Calculated properties

Task: estimate the r²SCAN result for an additional O atom in a-Ta₅₀N₃₂O₁₈ (most stable position in a single cell, tantalum neighbors at 2.05, 2.12, 2.14 and 2.21 Å) (remark: a most stable site has a host atom moved to another place, and a lower one may have been missed; a learned potential made the glass).
Answer: lowest of the three normal-mode frequencies of oxygen in a rigid host 361 cm^-1, second-highest of the three vibrational frequencies of O in the frozen host 460 cm^-1 and vibration frequency of the stiffest of the three oxygen modes in a static host 561 cm^-1

Q: What does GGA-PBEsol give for an additional O atom in a-VN (begun with parallel moments, in one cell, at the highest saddle of the easiest endless path, with nearby atoms V 1.93, V 1.98, V 2.00 Å away) (remark: a learned potential made the glass; no mode is imaginary here, as the unstable one also moves the host)?
A: The lowest of the three normal-mode frequencies of oxygen in a rigid host is 413 cm^-1, the second-highest of the three vibrational frequencies of O in the frozen host is 451 cm^-1 and the vibration frequency of the stiffest of the three oxygen modes in a static host is 531 cm^-1.

Q: What does rev-vdW-DF2 give for the transition state for diffusion of O into the Si-terminated C49-TiSi2(021) surface (axes a < c < b, the most weakly bound atom of an adsorbed layer of 4.9 O atoms/nm² (4 per cell), with the others left on the surface, between its most stable site up to 2.37 Å deep and that 2.37 to 4.73 Å deep) (remark: the real surface would probably be partly covered by its own adatoms)?
A: The lower of the two O vibrational frequencies perpendicular to the path (host atoms fixed) is 556 cm^-1 and the frozen-host vibration frequency of the oxygen atom for the harder of its two modes transverse to the path is 564 cm^-1.

Task: estimate the rev-vdW-DF2 result for interstitial oxygen under the surface of ferromagnetic nickel(111) (least tightly bound of 2 adsorbed O per cell (4.2 per nm²), incorporated at its most favorable site 2.15 to 4.3 Å into the slab, with the others kept on the surface).
Answer: lowest of the three O normal-mode frequencies in a rigid host 434 cm^-1, O vibrational frequency (second highest of three modes, frozen lattice) 449 cm^-1 and highest of three vibrational eigenfrequencies with only the O atom free to move 468 cm^-1